Calculated properties

compound, space group, functional, result, experiment
CaCoH3, Pm-3m, a test of r²SCAN's magnetic order (no splitting calculated), mean altermagnetic splitting in HSE06 0.000 eV, -
AgOCN, "P2_1/m, No. 11", r²SCAN+rVV10, net magnetic moment 0.00 μB/atom, -
Cu2AlS2Cl, "I-4m2, No. 119", r²SCAN+rVV10, formation energy -0.84 eV/atom, -
KNiO2, "Pmmn, No. 59", r²SCAN+U, volume 14.0 Å³/atom, -
BaCd2As2, I4/mmm, r²SCAN+rVV10, density 6.52 g/cm³; energy above competing phases 54 meV/atom; cohesive energy 2.95 eV/atom, -
NaSr2Cd6, "I4_1/amd, No. 141", DFT-r2SCAN, density 6.04 g/cm³; energy above competing phases 20 meV/atom; cohesive energy 1.51 eV/atom; states at Fermi level 0.47 per eV per atom, -
Y2Rh3Ge, "P6_3/mmc, No. 194", DFT-r2SCAN, formation energy -0.90 eV/atom, -
FeZrCl6, P-31c, DFT-PBE, formation energy -1.44 eV/atom, -
PbPt3Se5, "P31m, No. 157", DFT-r2SCAN, net magnetic moment 0.00 μB/atom, -
CoFeVO5, "P-1, No. 2", r²SCAN+U, spin polarisation of a current along its best direction 0.0 %; largest altermagnetic splitting 0.00 eV; mean altermagnetic splitting 0.000 eV, -
Li3MgCd2P3, "C2/m, No. 12", DFT-r2SCAN, net magnetic moment 0.00 μB/atom, -
SrPd2Ga2, "I4/mmm, No. 139", DFT-r2SCAN, density 7.25 g/cm³; energy above competing phases 33 meV/atom; cohesive energy 3.87 eV/atom; states at Fermi level 0.51 per eV per atom, -
KAlH4, P4/nbm, DFT-HSE06, computed least direct gap 6.04 eV; density 1.23 g/cm³; energy above competing phases 20 meV/atom, "KAlH4 (phase not stated): density = 1.28 g/cm³ (experimental density, tetragonal)"
TiSi2O6, P43212, r²SCANh, computed least direct gap 5.87 eV; density 2.51 g/cm³, -
Li5Te2I, "P3m1, No. 156", HSEsol, volume 24.9 Å³/atom, -
MgMnInS4, "Imma, No. 74", DFT-r2SCAN, volume 21.0 Å³/atom, -